Calculated properties

Compound & Symmetry & Case & expt. & Method & Result \\
\hline
CaBi2O4 & I4/mmm & - & - & r2SCAN & density 7.19 g/cm^3; energy relative to competing phases 55 meV/atom; cohesive energy per atom 4.39 eV/atom \\
Tl2HgSnS4 & I-42m & - & density 6.876 g/cm³ (tetragonal, calculated from X-ray cell) & r²SCAN+rVV10 & density 6.98 g/cm^3; energy relative to competing phases 15 meV/atom; cohesive energy per atom 3.09 eV/atom \\
Sr2Re3O12Cl & P-1 & - & - & r2SCAN & density 4.58 g/cm^3; energy relative to competing phases 23 meV/atom; cohesive energy per atom 5.65 eV/atom \\
PdZr2SeS3 & Pm & - & - & r2SCAN & density 5.06 g/cm^3; energy relative to competing phases 43 meV/atom; cohesive energy per atom 5.29 eV/atom \\
Cs2PbCl6 & Fm-3m & - & - & r²SCAN+rVV10 & density 4.09 g/cm^3; energy relative to competing phases -67 meV/atom; cohesive energy per atom 3.08 eV/atom \\
ScRh2Al & Fm-3m & - & - & r2SCAN & density 7.80 g/cm^3; energy relative to competing phases -24 meV/atom; cohesive energy per atom 5.79 eV/atom; N(E_F) 0.12 per eV per atom \\
LaAcBr6 & P-6 & - & - & r²SCAN+rVV10 & density 5.46 g/cm^3; energy relative to competing phases 3 meV/atom; cohesive energy per atom 4.46 eV/atom \\
HfNbP & Pnma & no spin & - & r2SCAN & density 10.00 g/cm^3; cohesive energy per atom 6.52 eV/atom; N(E_F) 0.449 per eV per atom \\
Ba2PdO3 & Immm & - & - & r2SCAN & density 6.78 g/cm^3; energy relative to competing phases -72 meV/atom; cohesive energy per atom 4.98 eV/atom \\
LuSbSe & P4/nmm & - & - & rev-vdW-DF2 & density 8.56 g/cm^3; energy relative to competing phases 41 meV/atom; N(E_F) 0.09 per eV per atom \\
Rb2Mo3O10 & Pnma & - & - & r2SCAN & density 4.32 g/cm^3; energy relative to competing phases 13 meV/atom; cohesive energy per atom 5.32 eV/atom \\
SrHgIn & P63/mmc & - & - & r2SCAN & density 7.67 g/cm^3; cohesive energy per atom 2.12 eV/atom; N(E_F) 0.38 per eV per atom \\
LiSc2MoSi2 & P21/m & - & - & r2SCAN & density 4.00 g/cm^3; energy relative to competing phases 50 meV/atom; cohesive energy per atom 4.68 eV/atom; N(E_F) 0.39 per eV per atom \\
LiNbNiZn & F-43m & - & - & PBE & density 7.04 g/cm^3; energy relative to competing phases 86 meV/atom; cohesive energy per atom 3.76 eV/atom \\
orthorhombic perovskite BaTiO3 & - & - & BaTiO3 (phase not stated): density 5.9 g/cm³ (described as isotropic) & r2SCAN & density 5.95 g/cm^3; cohesive energy per atom 6.46 eV/atom \\
RbNbB2O6 & Pmn21 & - & - & r2SCAN & density 3.49 g/cm^3; energy relative to competing phases -9 meV/atom; cohesive energy per atom 6.36 eV/atom \\
NiCuAl3 & P3m1 & - & - & r2SCAN & density 4.82 g/cm^3; energy relative to competing phases -10 meV/atom; cohesive energy per atom 4.32 eV/atom; N(E_F) 0.19 per eV per atom \\
Y2Te5O13 & P-1 & - & - & r²SCAN+rVV10 & density 5.64 g/cm^3; energy relative to competing phases 5 meV/atom; cohesive energy per atom 4.83 eV/atom \\
KNaBe2Sb2 & P-6m2 & - & - & r2SCAN & density 3.49 g/cm^3; energy relative to competing phases 30 meV/atom; cohesive energy per atom 2.75 eV/atom \\
delta-Pd2Al3 & - & - & density 6.132 g/cm³ (X-ray) & r2SCAN & density 6.13 g/cm^3; energy relative to competing phases -43 meV/atom; cohesive energy per atom 4.60 eV/atom; N(E_F) 0.22 per eV per atom \\
BaSbTe3F & P4/nmm & - & - & r²SCAN+rVV10 & density 6.09 g/cm^3; energy relative to competing phases 125 meV/atom; cohesive energy per atom 3.58 eV/atom; N(E_F) 0.27 per eV per atom \\
HgPtO2 & C2/m & - & - & optB86b-vdW & density 11.75 g/cm^3; energy relative to competing phases 161 meV/atom \\
Y3RuI3 & P21/m & - & - & r²SCAN+rVV10 & density 5.63 g/cm^3; energy relative to competing phases -9 meV/atom; cohesive energy per atom 4.58 eV/atom; N(E_F) 0.28 per eV per atom \\
Na2HgI4 & I-42m & - & - & r²SCAN+rVV10 & density 4.46 g/cm^3; energy relative to competing phases 78 meV/atom; cohesive energy per atom 2.17 eV/atom \\